Calculated properties

YMn6Ga2Sn4 (P6/mmm, no. 191); DFT (r2SCAN); μ_Y -0.23 Bohr magnetons; μ_Mn 3.70 Bohr magnetons; μ_Ga -0.14 Bohr magnetons